Calculations on NH on clean Ru(0001) (adsorbed as the whole molecule, 0.99 per square nanometre) with r2SCAN+rVV10 yield a shortest bond from adsorbate N to surface Ru of 2.00 Å and a largest Δd(N-H) on adsorption of -0.021 Å.